DFT results

ZnLi2SiTe4 in I-42m by DFT (PBEsol) => G_VRH 11.25 GPa, VRH Young's modulus 30.22 GPa, elastic stiffness constant C11 46.07 GPa, elastic stiffness constant C12 32.60 GPa, elastic stiffness constant C13 22.99 GPa
titanium orthosilicate in Pmmm, #47 by MACE-MPA-0+D3(BJ) (machine-learned potential) => G_VRH 146.8 GPa, VRH Young's modulus 366.4 GPa, polycrystalline Poisson's ratio ν (Hill average) 0.248, speed of sound (longitudinal, polycrystalline) 10.21 km s⁻¹, aggregate shear-wave velocity VS 5.910 km s⁻¹, Debye temperature (elastic) 931.6 K
YMnNiGe2 in I-4m2 by PET-OMat-S (machine-learned potential) => G_VRH 46.43 GPa, VRH Young's modulus 119.2 GPa, elastic stiffness constant C11 142.6 GPa, elastic stiffness constant C12 55.98 GPa, elastic stiffness constant C13 69.78 GPa, elastic stiffness constant C33 151.1 GPa
CoFeNi2 in Pmm2, #25 by EAM (force field) => G_VRH 63.44 GPa, VRH Young's modulus 168.0 GPa, polycrystalline Poisson's ratio ν (Hill average) 0.324, speed of sound (longitudinal, polycrystalline) 5.314 km s⁻¹, aggregate shear-wave velocity VS 2.710 km s⁻¹, Debye temperature (elastic) 404.6 K
ordered MnSe0.75S0.25 in P-43m, #215 by SevenNet-0 (machine-learned potential) (remark: not the ground state) => G_VRH 14.62 GPa, VRH Young's modulus 40.30 GPa, elastic stiffness constant C11 66.77 GPa, elastic stiffness constant C12 49.20 GPa, elastic stiffness constant C44 20.58 GPa, polycrystalline Poisson's ratio ν (Hill average) 0.378
C10H8BCl2N2 in P-1, #2 by rVV10 => G_VRH 5.68 GPa, VRH Young's modulus 15.08 GPa, polycrystalline Poisson's ratio ν (Hill average) 0.327
Ti3W5 in Im-3m, #229 by MACE-MPA-0 (machine-learned potential) => G_VRH 65.32 GPa, VRH Young's modulus 176.9 GPa, elastic stiffness constant C11 303.6 GPa, elastic stiffness constant C12 151.7 GPa, elastic stiffness constant C44 59.07 GPa, polycrystalline Poisson's ratio ν (Hill average) 0.354
Cd2MgSSe2 in P-3m1, #164 by r2SCAN meta-GGA => G_VRH 38.30 GPa, VRH Young's modulus 97.73 GPa, elastic stiffness constant C11 124.5 GPa, elastic stiffness constant C12 45.91 GPa, elastic stiffness constant C13 47.40 GPa
cadmium zirconate in Pnma, #62 by r2SCAN meta-GGA => G_VRH 77.96 GPa, VRH Young's modulus 204.7 GPa, polycrystalline Poisson's ratio ν (Hill average) 0.312, speed of sound (longitudinal, polycrystalline) 6.592 km s⁻¹, aggregate shear-wave velocity VS 3.442 km s⁻¹
Br2ClHK4 in P2/m, #10 by r2SCAN meta-GGA => G_VRH 9.10 GPa, VRH Young's modulus 22.92 GPa, polycrystalline Poisson's ratio ν (Hill average) 0.260, speed of sound (longitudinal, polycrystalline) 3.498 km s⁻¹, aggregate shear-wave velocity VS 1.994 km s⁻¹
La3Fe2O7 in I4/mmm by MACE-MPA-0 (machine-learned potential) => G_VRH 56.19 GPa, VRH Young's modulus 148.3 GPa, elastic stiffness constant C11 218.8 GPa, elastic stiffness constant C12 85.53 GPa, elastic stiffness constant C13 97.80 GPa, elastic stiffness constant C33 232.3 GPa
LaMoO4 in I4_1/amd, #141 by MACE-MPA-0 (machine-learned potential) => G_VRH 19.34 GPa, VRH Young's modulus 54.42 GPa, elastic stiffness constant C11 110.0 GPa, elastic stiffness constant C12 79.22 GPa, elastic stiffness constant C13 77.23 GPa, elastic stiffness constant C33 229.7 GPa
Mo5W4 in P-3m1, #164 by PET-OMat-S (machine-learned potential) => G_VRH 130.4 GPa, VRH Young's modulus 336.9 GPa, elastic stiffness constant C11 438.1 GPa, elastic stiffness constant C12 179.6 GPa, elastic stiffness constant C13 190.2 GPa, elastic stiffness constant C33 429.6 GPa
Pt3Ir2Al in Cmmm by SevenNet-0 (machine-learned potential) => G_VRH 50.54 GPa, VRH Young's modulus 142.2 GPa, polycrystalline Poisson's ratio ν (Hill average) 0.406, speed of sound (longitudinal, polycrystalline) 4.146 km s⁻¹, aggregate shear-wave velocity VS 1.646 km s⁻¹, Debye temperature (elastic) 226.2 K
Mn2NbW in P4/mmm, #123, P4/mmm atomic arrangement with 67% mixed pairs by MACE-MPA-0 (machine-learned potential) => G_VRH 81.99 GPa, VRH Young's modulus 222.5 GPa, highest zone-center phonon frequency of the computed cell 270.3 cm^-1, configurational energy (Fm-3m ordering taken as zero) 6.523 meV/atom, polycrystalline Poisson's ratio ν (Hill average) 0.357, speed of sound (longitudinal, polycrystalline) 5.658 km s⁻¹
Ru7V in Fm-3m, #225, at the lattice parameters of VNi7 by r2SCAN meta-GGA => G_VRH 332.0 GPa, VRH Young's modulus 876.8 GPa, elastic stiffness constant C11 1068 GPa, elastic stiffness constant C12 687.5 GPa, elastic stiffness constant C44 482.0 GPa, polycrystalline Poisson's ratio ν (Hill average) 0.321
Ga2GeSnSr3 in Imm2, #44 by PET-OMat-S (machine-learned potential) => G_VRH 24.05 GPa, VRH Young's modulus 59.00 GPa, polycrystalline Poisson's ratio ν (Hill average) 0.227, speed of sound (longitudinal, polycrystalline) 3.798 km s⁻¹, aggregate shear-wave velocity VS 2.258 km s⁻¹, Debye temperature (elastic) 239.9 K
ordered Sr0.5Ca0.5O2 in C2/m, #12 by r2SCAN meta-GGA => G_VRH 35.73 GPa, VRH Young's modulus 93.26 GPa, polycrystalline Poisson's ratio ν (Hill average) 0.305, speed of sound (longitudinal, polycrystalline) 5.761 km s⁻¹, aggregate shear-wave velocity VS 3.052 km s⁻¹
ordered SnS0.2Te0.8 in R3m, #160 by SevenNet-l3i5 (machine-learned potential) => G_VRH 9.87 GPa, VRH Young's modulus 26.99 GPa, elastic stiffness constant C11 61.96 GPa, elastic stiffness constant C12 25.35 GPa, elastic stiffness constant C13 26.57 GPa, elastic stiffness constant C33 36.26 GPa
Al4In2P5Sb in P3m1, #156 by PET-MAD-S 1.6 (machine-learned potential) => G_VRH 36.17 GPa, VRH Young's modulus 92.41 GPa, elastic stiffness constant C11 122.9 GPa, elastic stiffness constant C12 45.59 GPa, elastic stiffness constant C13 36.39 GPa, elastic stiffness constant C33 139.9 GPa
U2Zr in P6/mmm, #191 by PET-MAD-S 1.6 (machine-learned potential) => G_VRH 26.87 GPa, VRH Young's modulus 73.88 GPa, elastic stiffness constant C11 151.4 GPa, elastic stiffness constant C12 113.7 GPa, elastic stiffness constant C13 50.81 GPa, elastic stiffness constant C33 160.1 GPa
AuBiPb in F-43m, #216 by MACE-MPA-0 (machine-learned potential) => G_VRH 9.59 GPa, VRH Young's modulus 27.08 GPa, ΔE relative to P3m1 -31.47 meV/atom, polycrystalline Poisson's ratio ν (Hill average) 0.412, speed of sound (longitudinal, polycrystalline) 2.364 km s⁻¹, aggregate shear-wave velocity VS 0.914 km s⁻¹
Sr3PbH2 in Cmcm, on the lattice of Ca3PbH2 by SevenNet-l3i5 (machine-learned potential) => G_VRH 20.09 GPa, VRH Young's modulus 53.11 GPa, polycrystalline Poisson's ratio ν (Hill average) 0.322, speed of sound (longitudinal, polycrystalline) 3.656 km s⁻¹, aggregate shear-wave velocity VS 1.874 km s⁻¹, Debye temperature (elastic) 220.3 K
CuSbSr2 in Fm-3m, #225, at the lattice parameters of Sr2AuSb by PET-OMat-S (machine-learned potential) => G_VRH 18.19 GPa, VRH Young's modulus 45.61 GPa, elastic stiffness constant C11 62.86 GPa, elastic stiffness constant C12 14.92 GPa, elastic stiffness constant C44 15.10 GPa, polycrystalline Poisson's ratio ν (Hill average) 0.254
HfPtGe in P-62m by PET-MAD-S 1.6 (machine-learned potential) (remark: doubtful: the cell is unstable against strain in DFT) => G_VRH 53.15 GPa, VRH Young's modulus 143.9 GPa, polycrystalline Poisson's ratio ν (Hill average) 0.354, speed of sound (longitudinal, polycrystalline) 4.020 km s⁻¹, aggregate shear-wave velocity VS 1.911 km s⁻¹, Debye temperature (elastic) 249.1 K
CsCaClBr2 in Cmcm by PET-MAD-S 1.6 (machine-learned potential) => G_VRH 10.70 GPa, VRH Young's modulus 27.39 GPa, polycrystalline Poisson's ratio ν (Hill average) 0.281, speed of sound (longitudinal, polycrystalline) 3.158 km s⁻¹, aggregate shear-wave velocity VS 1.744 km s⁻¹, Debye temperature (elastic) 177.3 K
Al2IrMg4Pt in P-6m2, #187 by PET-OMAD-S (machine-learned potential) => G_VRH 44.76 GPa, VRH Young's modulus 115.8 GPa, elastic stiffness constant C11 172.8 GPa, elastic stiffness constant C12 90.11 GPa, elastic stiffness constant C13 52.19 GPa, elastic stiffness constant C33 130.2 GPa
Be2N3P in Cmc2_1, #36 by PET-OMat-S (machine-learned potential) => G_VRH 178.9 GPa, VRH Young's modulus 420.7 GPa, polycrystalline Poisson's ratio ν (Hill average) 0.176, speed of sound (longitudinal, polycrystalline) 11.97 km s⁻¹, aggregate shear-wave velocity VS 7.509 km s⁻¹, Debye temperature (elastic) 1234 K
AlCo2Cu5 in C2/m, #12 by PET-OMat-S (machine-learned potential) => G_VRH 53.09 GPa, VRH Young's modulus 142.0 GPa, polycrystalline Poisson's ratio ν (Hill average) 0.337, speed of sound (longitudinal, polycrystalline) 5.144 km s⁻¹, aggregate shear-wave velocity VS 2.549 km s⁻¹, Debye temperature (elastic) 374.6 K
Au2Ba3OSr in Cmme, #67 by MACE-MPA-0 (machine-learned potential) => G_VRH 16.14 GPa, VRH Young's modulus 41.39 GPa, highest zone-center phonon frequency of the computed cell 298.0 cm^-1, configurational energy (Immm ordering taken as zero) -3.400 meV/atom, polycrystalline Poisson's ratio ν (Hill average) 0.282, speed of sound (longitudinal, polycrystalline) 2.861 km s⁻¹
HgS2Se2Zn3 in R3m, #160 by Stillinger-Weber (force field) => G_VRH 29.64 GPa, VRH Young's modulus 78.33 GPa, elastic stiffness constant C11 112.1 GPa, elastic stiffness constant C12 52.84 GPa, elastic stiffness constant C13 50.95 GPa, elastic stiffness constant C33 124.6 GPa
BCFeSc in P4/nmm, #129 by MACE-MPA-0 (machine-learned potential) => G_VRH 57.30 GPa, VRH Young's modulus 149.4 GPa, elastic stiffness constant C11 197.0 GPa, elastic stiffness constant C12 113.5 GPa, elastic stiffness constant C13 78.37 GPa, elastic stiffness constant C33 208.6 GPa